{"compound": "CsScSe2", "space_group": "R-3m, rhombohedral", "method": "GGA-PBEsol", "ΔHf [eV per atom]": -1.61}
{"compound": "Ba2ZnCuAl6", "space_group": "R-3m, rhombohedral", "method": "HSE06 hybrid DFT", "ΔHf [eV per atom]": -0.10}
{"compound": "Mg4InSn", "space_group": "P4/mmm, tetragonal", "method": "GGA-PBEsol", "ΔHf [eV per atom]": -0.11}
{"compound": "BaHfIrAl", "space_group": "F-43m, cubic", "method": "BLYP", "remark": "doubtful: it includes the strain energy of another functional's geometry", "ΔHf [eV per atom]": 0.08}